We ran r²SCAN on a Ga atom (bonded to 5 O; 3.33 Å from the defect) at interstitial H (charge -1; as H on metal; nearest metals Ga at 1.9 Å, Ga at 2.0 Å, In at 2.0 Å, Zn at 2.6 Å and In at 3.3 Å) in amorphous In-Ga-Zn-O (In:Ga:Zn = 2:3:1) (remark: not checked against measurements; a learned potential made the glass; usually not the lowest form at this charge; without the cell's charged background, about 0.2 eV higher per unit of positive charge; with the core hole its sign may differ) and found that its Ga 1s binding energy shift in the initial-state approximation, relative to the Ga mean in the pristine film is -0.14 eV and its initial-state contribution to the Ga 1s binding energy shift, referenced to the same atom with no defect present is -0.03 eV.
We ran r²SCAN on a Ga atom (with a share of the trapped electrons; neighbours O at 1.87, 1.87 and 1.94 Å; nearest metal Zn at 2.53 Å; 1.7 Å from the defect) at an O vacancy holding one H (charge -1; as H on metal; the missing O was bonded to 1 Ga and 3 Zn; nearest metals Zn at 1.5 Å, Ga at 1.7 Å, Zn at 2.0 Å, Zn at 2.3 Å and Ga at 3.5 Å) in amorphous In-Ga-Zn-O (In:Ga:Zn = 1:3:6) (remark: not checked against measurements; a learned potential made the glass; metals trap two of the electrons, and in HSE06 such forms are almost never as stable as charge +1; without the cell's charged background, about 0.2 eV higher per unit of positive charge; with the core hole its sign may differ) and found that its Ga 1s binding energy shift in the initial-state approximation, relative to the Ga mean in the pristine film is -0.09 eV and its initial-state contribution to the Ga 1s binding energy shift, referenced to the same atom with no defect present is 0.02 eV.
We ran r²SCAN on a Ga atom (bonded to 4 O; to 5 O without the defect; 2.38 Å from the defect) at an O vacancy (charge +2; the missing O was bonded to 3 Ga; nearest metals Ga at 2.2 Å, Ga at 2.3 Å, Ga at 2.4 Å, Ga at 2.9 Å and Ga at 3.3 Å) in non-crystalline Ga-Zn oxide of metal composition Ga:Zn = 5:1 (remark: not checked against measurements; a learned potential made the glass; without the cell's charged background, about 0.2 eV higher per unit of positive charge; with the core hole its sign may differ) and found that its Ga 1s binding energy shift in the initial-state approximation, relative to the Ga mean in the pristine film is 0.67 eV and its initial-state contribution to the Ga 1s binding energy shift, referenced to the same atom with no defect present is 0.65 eV.
When a Ga atom (bonded to 4 O; 3.21 Å from the defect) at an O vacancy with one H 2.6 Å away (charge -1; as H on metal; the missing O was bonded to 4 Ga; the metals nearest to the vacant site are Ga at 1.5 Å, Ga at 1.8 Å, Ga at 2.3 Å, Ga at 2.3 Å and Ga at 3.3 Å) in amorphous Ga2O3 is calculated with r²SCAN (remark: not checked against measurements; a learned potential made the glass; metals trap two of the electrons; without the cell's charged background, about 0.2 eV higher per unit of positive charge; with the core hole its sign may differ), the Ga 1s binding energy shift in the initial-state approximation, relative to the Ga mean in the pristine film is 0.24 eV and the initial-state contribution to the Ga 1s binding energy shift, referenced to the same atom with no defect present is 0.04 eV.